Simulation summary

amorphous Ga2O3, Ga atom (neighbours O at 1.87, 1.88, 1.89 and 2.28 Å; H at 1.69 Å; nearest metal Ga at 2.83 Å; 1.69 Å from the defect) at an O vacancy holding one H (charge 0; as H on metal; the missing O was bonded to 3 Ga; nearest metals Ga at 1.7 Å, Ga at 2.0 Å, Ga at 2.2 Å, Ga at 3.0 Å and Ga at 3.4 Å)
functional: HSE06 on r2SCAN geometries
remark: not checked against measurements; a learned potential made the glass; this method's Ga and In couplings were 30 to 70% too small in two measured radicals; the isotropic part lacks core polarization; this form is never the stable one in HSE06
isotropic ⁶⁹Ga hyperfine coupling: 715 MHz
principal ⁶⁹Ga hyperfine value (smallest in size): 687 MHz
principal ⁶⁹Ga hyperfine value (middle in size): 690 MHz
principal ⁶⁹Ga hyperfine value (largest in size): 767 MHz

amorphous indium-gallium oxide (1:1 In:Ga), Ga atom (neighbours O at 1.84, 1.95, 2.02 and 2.06 Å; nearest metal Ga at 2.73 Å; 1.74 Å from the defect) with the most spin in its sphere at an O vacancy (charge +1; the missing O was bonded to 1 In and 2 Ga; nearest metals Ga at 1.7 Å, Ga at 1.8 Å, In at 2.5 Å, In at 3.5 Å and In at 3.8 Å)
functional: LAK on r2SCAN geometries
remark: not checked against measurements; a learned potential made the glass; the isotropic part lacks core polarization; this form is never the stable one in HSE06
isotropic ⁶⁹Ga hyperfine coupling: 1350 MHz
principal ⁶⁹Ga hyperfine value (smallest in size): 1289 MHz
principal ⁶⁹Ga hyperfine value (middle in size): 1292 MHz
principal ⁶⁹Ga hyperfine value (largest in size): 1468 MHz

amorphous In-Ga-Zn oxide (In:Ga:Zn = 2:1:3), metal with the most spin at an O vacancy (charge +1)
functional: LAK on r2SCAN geometries
remark: not checked against measurements; a learned potential made the glass; the isotropic part lacks core polarization; such forms are almost never the stable ones; some sites may ionize in a larger cell
isotropic ⁶⁹Ga hyperfine coupling (mean over 6 sites where that is Ga): 1347 MHz
isotropic ⁶⁹Ga hyperfine coupling (lowest of 6 sites where that is Ga): 850 MHz
isotropic ⁶⁹Ga hyperfine coupling (highest of 6 sites where that is Ga): 2086 MHz
scatter (1σ) of the isotropic ⁶⁹Ga hyperfine coupling (over 6 sites where that is Ga): 477 MHz

amorphous gallium-zinc oxide (5:1 Ga:Zn), Ga atom (neighbours O at 1.81, 1.84 and 1.86 Å; nearest metal Ga at 2.84 Å; 1.73 Å from the defect) with the most spin in its sphere at an O vacancy (charge +1; the missing O was bonded to 3 Ga; nearest metals Ga at 1.7 Å, Ga at 1.7 Å, Ga at 1.9 Å, Ga at 3.2 Å and Zn at 3.3 Å)
functional: LAK on r2SCAN geometries
remark: not checked against measurements; a learned potential made the glass; the isotropic part lacks core polarization; this form is never the stable one in HSE06
isotropic ⁶⁹Ga hyperfine coupling: 1746 MHz
principal ⁶⁹Ga hyperfine value (smallest in size): 1678 MHz
principal ⁶⁹Ga hyperfine value (middle in size): 1679 MHz
principal ⁶⁹Ga hyperfine value (largest in size): 1882 MHz